Calculated properties

NpAc3Rb3S8 (space group R-3m, #166)
functional: r²SCAN+rVV10
spontaneous magnetization: 0.070 T